First-principles data

With HSE06 hybrid DFT, we obtain for rhombohedral Na(O2)4 (R-3m, rhombohedral) a calculated bandgap energy of 0.00 eV.
With HSE06 hybrid DFT, we obtain for tetragonal Sr2Y2Sn2O (I4/mmm, tetragonal) a calculated bandgap energy of 0.00 eV.
Calculations on tetragonal Fe2RhCu (P4/mmm, tetragonal) with r2SCAN meta-GGA yield a calculated bandgap energy of 0.00 eV.
With r2SCAN+rVV10, we obtain for tetragonal Rb2HfBr2F4 (I4/mmm, tetragonal) a calculated bandgap energy of 5.88 eV.
Calculations on orthorhombic NdC6N9 (Cmcm, orthorhombic) with HSE06 hybrid DFT (remark: 4f levels left out) yield a calculated bandgap energy of 4.85 eV.
With HSE06 hybrid DFT, we obtain for triclinic Rb2In2(Te4O10)(TeO3)2 (P-1, triclinic) a calculated bandgap energy of 4.31 eV.
Calculations on monoclinic TiTa2O6 (C2/m, monoclinic) with HSE06 hybrid DFT yield a calculated bandgap energy of 0.00 eV.
With r2SCAN meta-GGA, we obtain for alpha-dipotassium carbonate a calculated bandgap energy of 4.08 eV.
Calculations on monoclinic Tl4MoF7 (C2/m, monoclinic) with HSE06 hybrid DFT yield a calculated bandgap energy of 2.90 eV.
Calculations on LaNiRuGe2 (I-4m2) with r2SCAN meta-GGA yield a calculated bandgap energy of 0.00 eV.
With HSE06 hybrid DFT, we obtain for tetragonal Cs3Sr2Br2Cl5 (I4/mmm, tetragonal) a calculated bandgap energy of 5.84 eV.
With GW (G₀W₀@r2SCAN), we obtain for monoclinic magnesium hydrogen sulfate (P21/c, monoclinic) a calculated bandgap energy of 10.02 eV.
Calculations on orthorhombic CsHgZnF6 (Imma, orthorhombic) with HSE06 hybrid DFT yield a calculated bandgap energy of 0.00 eV.
Calculations on monoclinic Li2HfS3 (C2/c, monoclinic) with HSE06 hybrid DFT yield a calculated bandgap energy of 2.25 eV.
With HSE06 hybrid DFT, we obtain for K2SrCeTe4 (P2/m) a calculated bandgap energy of 1.15 eV.
Calculations on triclinic C22H28N2NiO10 (P-1, triclinic) with HSE06 hybrid DFT yield a calculated bandgap energy of 3.43 eV.